La2SbTe (R-3m) was studied in SevenNet-l3i5 (machine-learned potential), where its elastic stiffness coefficient c44 equals 38.85 GPa, its Poisson's ratio (Hill) equals 0.318, its polycrystalline longitudinal elastic wave velocity v_l equals 3.525 km/s, its polycrystalline shear wave velocity equals 1.820 km/s and its Debye temperature from elastic constants equals 185.4 K.
Within EAM (force field), W4Cu (I4/mmm) (remark: doubtful: it relaxed to a cell whose proportions differ from the given one's by over 8%) is found to have an elastic stiffness coefficient c44 of 134.5 GPa, a Poisson's ratio (Hill) of 0.289, a polycrystalline longitudinal elastic wave velocity v_l of 5.011 km/s, a polycrystalline shear wave velocity of 2.729 km/s and a Debye temperature from elastic constants of 364.5 K.
Within PET-OMat-S (machine-learned potential), AuLa₂Sr (P4mm, #99) is found to have an elastic stiffness coefficient c44 of 17.52 GPa, a Poisson's ratio (Hill) of 0.242, a polycrystalline longitudinal elastic wave velocity v_l of 2.591 km/s, a polycrystalline shear wave velocity of 1.511 km/s and a Debye temperature from elastic constants of 153.2 K.
Within PET-MAD-S 1.6 (machine-learned potential), CsLi₂P (R3̄m, #166) is found to have an elastic stiffness coefficient c44 of 5.66 GPa and a Poisson's ratio (Hill) of 0.228.
Within PET-OMat-S (machine-learned potential), AlLiSe₄Si (I4̄, #82) is found to have an elastic stiffness coefficient c44 of 27.18 GPa, a Poisson's ratio (Hill) of 0.231, a polycrystalline longitudinal elastic wave velocity v_l of 3.708 km/s, a polycrystalline shear wave velocity of 2.194 km/s and a Debye temperature from elastic constants of 247.9 K.
Within PET-OMat-S (machine-learned potential), Ge₂O₈TaY (I4̄m2, #119) is found to have an elastic stiffness coefficient c44 of 73.32 GPa, a Poisson's ratio (Hill) of 0.312, a polycrystalline longitudinal elastic wave velocity v_l of 6.827 km/s, a polycrystalline shear wave velocity of 3.571 km/s and a Debye temperature from elastic constants of 516.9 K.
Within PET-OMAD-S (machine-learned potential), AgCoMg₂ (P4/mmm, #123) is found to have an elastic stiffness coefficient c44 of 63.91 GPa, a Poisson's ratio (Hill) of 0.310, a polycrystalline longitudinal elastic wave velocity v_l of 4.698 km/s, a polycrystalline shear wave velocity of 2.465 km/s and a Debye temperature from elastic constants of 330.2 K.
Within PET-OMAD-S (machine-learned potential), H₄KMgRb (I4mm, #107) is found to have an elastic stiffness coefficient c44 of 9.49 GPa, a Poisson's ratio (Hill) of 0.194, a polycrystalline longitudinal elastic wave velocity v_l of 4.278 km/s, a polycrystalline shear wave velocity of 2.635 km/s and a Debye temperature from elastic constants of 342.5 K.
Within PET-OMAD-S (machine-learned potential), AgMgSr (P4/nmm, #129) is found to have an elastic stiffness coefficient c44 of 17.59 GPa, a Poisson's ratio (Hill) of 0.295, a polycrystalline longitudinal elastic wave velocity v_l of 3.320 km/s, a polycrystalline shear wave velocity of 1.792 km/s and a Debye temperature from elastic constants of 197.3 K.
Within Stillinger-Weber (force field), Zn6S4SeTe (P3m1) is found to have an elastic stiffness coefficient c44 of 28.04 GPa, a Poisson's ratio (Hill) of 0.341, a polycrystalline longitudinal elastic wave velocity v_l of 5.665 km/s, a polycrystalline shear wave velocity of 2.780 km/s and a Debye temperature from elastic constants of 331.6 K.
Within MACE-MPA-0 (machine-learned potential), Cs₂PSbSn₂ (P3m1, #156) is found to have an elastic stiffness coefficient c44 of 8.40 GPa, a Poisson's ratio (Hill) of 0.292, a polycrystalline longitudinal elastic wave velocity v_l of 2.607 km/s, a polycrystalline shear wave velocity of 1.413 km/s and a Debye temperature from elastic constants of 140.0 K.
Ga₂Mg (R3̄m, #166) was studied in HSE06, where its elastic stiffness coefficient c44 equals 24.90 GPa.
Within SevenNet-0 (machine-learned potential), MgNbNi₂ (P4/mmm, #123) is found to have an elastic stiffness coefficient c44 of 47.55 GPa, a Poisson's ratio (Hill) of 0.394, a polycrystalline longitudinal elastic wave velocity v_l of 5.710 km/s, a polycrystalline shear wave velocity of 2.387 km/s and a Debye temperature from elastic constants of 326.4 K.
Al₃In₃N₅P (P3m1, #156) was studied in MACE-MPA-0 (machine-learned potential), where its elastic stiffness coefficient c44 equals 46.92 GPa, its Poisson's ratio (Hill) equals 0.319, its hardness (Vickers, empirical estimate) equals 7.955 GPa, its polycrystalline longitudinal elastic wave velocity v_l equals 6.218 km/s, its polycrystalline shear wave velocity equals 3.207 km/s and its Debye temperature from elastic constants equals 441.3 K.
Within PET-OMAD-S (machine-learned potential), Ta₃W₅ (I4̄m2, #119) is found to have an elastic stiffness coefficient c44 of 88.50 GPa, a Poisson's ratio (Hill) of 0.346, a polycrystalline longitudinal elastic wave velocity v_l of 4.418 km/s, a polycrystalline shear wave velocity of 2.144 km/s and a Debye temperature from elastic constants of 282.8 K.
Within PBEsol, W3Rh (Pm-3m) is found to have an elastic stiffness coefficient c44 of 148.2 GPa, a direction-averaged ω_p of 8.079 eV, a ρ × λ (directional average) of 4.820 10⁻¹⁶ Ω m², a Poisson's ratio (Hill) of 0.362, a polycrystalline longitudinal elastic wave velocity v_l of 4.937 km/s and a polycrystalline shear wave velocity of 2.293 km/s.
Within HSE06, MnOZr₃ (Pm3̄m, #221) is found to have an elastic stiffness coefficient c44 of 65.79 GPa, a highest spin magnetic moment among all atomic sites of 4.423 μ_B, a Poisson's ratio (Hill) of 0.295, a polycrystalline longitudinal elastic wave velocity v_l of 5.884 km/s, a polycrystalline shear wave velocity of 3.174 km/s and a Debye temperature from elastic constants of 405.1 K.
ordered BeSe₀.₅Te₀.₅ (I4̄2d, #122) was studied in PET-OMAD-S (machine-learned potential), where its elastic stiffness coefficient c44 equals 54.88 GPa, its Poisson's ratio (Hill) equals 0.236, its polycrystalline longitudinal elastic wave velocity v_l equals 5.104 km/s, its polycrystalline shear wave velocity equals 3.000 km/s and its Debye temperature from elastic constants equals 368.6 K.
Zr2Ni4ZnAl (P-3m1) was studied in PET-OMat-S (machine-learned potential), where its elastic stiffness coefficient c44 equals 50.35 GPa, its Poisson's ratio (Hill) equals 0.333, its polycrystalline longitudinal elastic wave velocity v_l equals 5.485 km/s, its polycrystalline shear wave velocity equals 2.742 km/s and its Debye temperature from elastic constants equals 374.5 K.
NbTa₂W₄ (R3̄m, #166) was studied in PET-OMat-S (machine-learned potential), where its elastic stiffness coefficient c44 equals 86.86 GPa, its Poisson's ratio (Hill) equals 0.351, its polycrystalline longitudinal elastic wave velocity v_l equals 4.585 km/s, its polycrystalline shear wave velocity equals 2.198 km/s and its Debye temperature from elastic constants equals 286.5 K.
Within rVV10, AuLuSTe (R3̄m, #166) is found to have an elastic stiffness coefficient c44 of 4.18 GPa and a Poisson's ratio (Hill) of 0.426.
AgI₆InNaY (R3, #146) was studied in PET-OMat-S (machine-learned potential), where its elastic stiffness coefficient c44 equals 4.89 GPa, its ω_max(Γ) of the simulation cell equals 149.2 cm^-1, its ΔH_mix relative to Na₂YInI₆ (R3) and Ag₂YInI₆ (R3) equals 0.779 meV per atom, its Poisson's ratio (Hill) equals 0.375, its polycrystalline longitudinal elastic wave velocity v_l equals 2.109 km/s and its polycrystalline shear wave velocity equals 0.942 km/s.
Within MACE-MPA-0 (machine-learned potential), ClLi₂O₆Sc (R3̄, #148) is found to have an elastic stiffness coefficient c44 of 81.39 GPa, a Poisson's ratio (Hill) of 0.249, a polycrystalline longitudinal elastic wave velocity v_l of 7.995 km/s, a polycrystalline shear wave velocity of 4.620 km/s and a Debye temperature from elastic constants of 713.9 K.
Within SevenNet-0 (machine-learned potential), Ir₂PtRh (I4̄m2, #119) is found to have an elastic stiffness coefficient c44 of 99.36 GPa, a Poisson's ratio (Hill) of 0.393, a polycrystalline longitudinal elastic wave velocity v_l of 4.325 km/s, a polycrystalline shear wave velocity of 1.817 km/s and a Debye temperature from elastic constants of 249.5 K.